First-principles data

ordered Hf0.25Ti0.75Si2 [Amm2] was studied in r2SCAN meta-GGA, where its volume equals 15 Å³/atom.